First-principles data

At the PET-OMat-S (machine-learned potential) level, RuCo2Si6 in P-3m1, No. 164 (remark: without LO-TO splitting) shows a maximum zone-center phonon frequency (no LO-TO splitting) of 356 1/cm.